First-principles data

HfTaWMo (Pm) by HSE12s -> electronic DOS in a window of about ±0.2 eV centered on the Fermi energy 0.795 states/eV per atom, mean carrier speed at the Fermi energy 4.655 10⁵ m/s
SnGe (P-6m2), -0.75% uniaxial strain along [0001] by r2SCAN+SOC -> electronic DOS in a window of about ±0.2 eV centered on the Fermi energy 0.026 states/eV per atom, strain energy E_s 0.609 meV/atom, uniaxial stress σ (positive in tension) -0.908 GPa
CoNiGe₄ (R-3m), at 7.5 GPa by HSE06 -> electronic DOS in a window of about ±0.2 eV centered on the Fermi energy 0.174 states/eV per atom
Mo₂Rh (I4/mmm) by r2SCAN+SOC -> electronic DOS in a window of about ±0.2 eV centered on the Fermi energy 0.448 states/eV per atom, mean carrier speed at the Fermi energy 6.611 10⁵ m/s, directionally averaged bare plasma frequency 6.413 eV, ω_p (basal plane) 6.721 eV, c-axis unscreened plasma energy 5.747 eV, orientation-averaged ρλ product 9.550 10⁻¹⁶ Ω m²
Hf3TaCN3 (Pmm2) by r2SCAN-L (remark: doubtful: the k-mesh, or the interpolation on it, may be too coarse) -> electronic DOS in a window of about ±0.2 eV centered on the Fermi energy 0.297 states/eV per atom
Ti2HfCN2 (Imm2), on the lattice of Ti2NbCN2 by HSE03 -> electronic DOS in a window of about ±0.2 eV centered on the Fermi energy 0.285 states/eV per atom
YZn₂Si (Amm2), on the lattice of YZn2Ga by PBEsol -> electronic DOS in a window of about ±0.2 eV centered on the Fermi energy 0.314 states/eV per atom
Ti₄C₃ (I4/mmm) by r2SCAN -> electronic DOS in a window of about ±0.2 eV centered on the Fermi energy 0.359 states/eV per atom
MoB (I4₁/amd), +2.25% shear strain between [110] and [001] by optB86b-vdW -> electronic DOS in a window of about ±0.2 eV centered on the Fermi energy 0.343 states/eV per atom, strain energy E_s 3.498 meV/atom, shearing stress (τ) 4.832 GPa
K₂ScRuO₆ (Fm-3m), on the lattice of K2LaRuO6 by LDA -> electronic DOS in a window of about ±0.2 eV centered on the Fermi energy 0.456 states/eV per atom
Ti₆PdPt (Pm-3), +1.5% biaxial strain in the (110) plane by r2SCAN -> electronic DOS in a window of about ±0.2 eV centered on the Fermi energy 1.222 states/eV per atom, strain energy E_s 4.114 meV/atom, mean in-plane stress σ_∥ (positive = tensile) 2.752 GPa
Pt₅Zn (C2/m) by PBEsol -> electronic DOS in a window of about ±0.2 eV centered on the Fermi energy 0.953 states/eV per atom, G_Hill 81.00 GPa, polycrystalline Young's modulus (Hill) 220.0 GPa, Poisson's ratio ν_H in the Hill approximation 0.358, polycrystalline longitudinal elastic wave velocity v_l 4.328 km/s, polycrystalline transverse sound velocity 2.035 km/s
Ti₄NiGaC₂ (P-6m2) by HSE06 -> electronic DOS in a window of about ±0.2 eV centered on the Fermi energy 0.284 states/eV per atom, G_Hill 98.43 GPa, polycrystalline Young's modulus (Hill) 247.6 GPa, elastic constant C11 320.8 GPa, elastic constant C12 73.80 GPa, elastic constant C13 116.5 GPa
WC-type TaC, +2.25% shear strain between [11-20] and [1-100] by HSE06 -> electronic DOS in a window of about ±0.2 eV centered on the Fermi energy 0.659 states/eV per atom, mean carrier speed at the Fermi energy 4.433 10⁵ m/s, strain energy E_s 3.561 meV/atom, shearing stress (τ) 4.383 GPa
GaTiO (P4/nmm) by r2SCAN -> electronic DOS in a window of about ±0.2 eV centered on the Fermi energy 0.444 states/eV per atom
HfAl5 (Cmmm), -1% uniaxial strain along [001] by WC+SOC -> electronic DOS in a window of about ±0.2 eV centered on the Fermi energy 0.519 states/eV per atom
TiTa₄Mo (C2/m), +1.5% uniaxial strain along [100], other dimensions held by r2SCAN+D3(BJ)-ATM+SOC -> electronic DOS in a window of about ±0.2 eV centered on the Fermi energy 1.232 states/eV per atom, strain energy E_s 3.432 meV/atom, uniaxial stress σ (positive in tension) 4.178 GPa
CuInSn (R-3m) by HSE03 -> electronic DOS in a window of about ±0.2 eV centered on the Fermi energy 0.330 states/eV per atom
Ag3Al5 (Amm2) by BEEF-vdW -> electronic DOS in a window of about ±0.2 eV centered on the Fermi energy 0.338 states/eV per atom
AlGa₃N₂Sb₂ (P3m1) by r2SCAN-L -> electronic DOS in a window of about ±0.2 eV centered on the Fermi energy 0.207 states/eV per atom
VRh (Pmma) by HSE03 -> electronic DOS in a window of about ±0.2 eV centered on the Fermi energy 0.895 states/eV per atom, mean carrier speed at the Fermi energy 3.770 10⁵ m/s
Sn₄PbGeSi₂ (Cm), +1.5% biaxial strain in the (001) plane by HSEsol -> electronic DOS in a window of about ±0.2 eV centered on the Fermi energy 0.041 states/eV per atom, strain energy E_s 3.788 meV/atom, mean in-plane stress σ_∥ (positive = tensile) 1.386 GPa
Ta₄W (I4/m) by PBEsol -> electronic DOS in a window of about ±0.2 eV centered on the Fermi energy 1.052 states/eV per atom
Fe₂Ni (Cmmm) by PBEsol -> electronic DOS in a window of about ±0.2 eV centered on the Fermi energy 1.073 states/eV per atom, spin polarization around the Fermi energy -23.00 %, largest on-site spin moment 2.420 Bohr magnetons